| formula | symmetry | system | theory | calculated band gap [eV] | measured |
|---|---|---|---|---|---|
| beta-YAl3 | R-3m | - | HISS+SOC | 0.00 | - |
| Li2GeSSe2 | Imm2 | - | rev-vdW-DF2 | 0.31 | - |
| Li2LaAlO4 | I-42m | - | PBE0 | 7.31 | - |
| CsBi2F7 | Cmmm | uniaxial strain ε = -0.75% along [001] | HSE06 | 4.92 | - |
| ordered Hg0.5Cd0.5Se0.75Te0.25 | Pm | under biaxial strain of +1.5% in the (100) plane | PBEsol | 0.00 | - |
| TaCo2Ni | P4/mmm | fixed TaRh2Ni cell | r2SCAN-L | 0.00 | - |
| ordered Li0.5Na0.5GaS2 | I-4 | - | GW (G₀W₀@r2SCAN) | 4.68 | - |
| CaGa3Al | I4mm | at 2 gigapascals | HSE06 | 0.00 | - |
| Lu2SnSe | R-3m | - | PBEsol | 0.00 | - |
| ordered W0.5Mo0.5Si | P-6m2 | - | HSE06 | 0.00 | - |
| Na2SrSiO4 | I-42m | - | OFR2 | 4.00 | - |
| InGa5N6 | P3m1 | - | r2SCANh | 1.87 | - |
| In3NAs2 | P3m1 | under biaxial strain of -1% in the (10-10) plane | MS0 | 0.00 | - |
| In5Al2P4As3 | R3m | (0001) in-plane biaxial strain of +2.4%, no out-of-plane cell relaxation | HSE06 | 1.07 | - |
| SrCaBi4O8 | Cm | - | r2SCAN+D4 | 3.10 | - |
| ordered CdS0.25Se0.75 | R3m | - | r2SCAN0+SOC | 2.31 | - |
| Al4ZnGa | P4/mmm | - | TM | 0.00 | - |
| Rb2TaSBr5 | I4mm | fixed Cs2TaSBr5 cell | vdW-DF3-opt1 | 1.70 | - |
| omega-Ti | - | uniaxial strain ε = -0.75% along [0001] | r2SCAN | 0.00 | unstrained Ti (hexagonal): band gap 0 eV (a metal, no gap) |
| Sn2SeTe | R-3m | - | WC | 0.00 | - |
| RbCuO2 | Cmcm | fixed CsCuO2 cell | DD-r2SCANH | 4.55 | - |
| ordered Ge0.4Sn0.6 | R3m | (0001) in-plane biaxial strain of +4.5%, no out-of-plane cell relaxation | HSE06 | 0.00 | - |
| LiZrRuAs | F-43m | - | HSE06 | 1.46 | - |
| MgYAgCu | F-43m | - | HSE03 | 0.00 | - |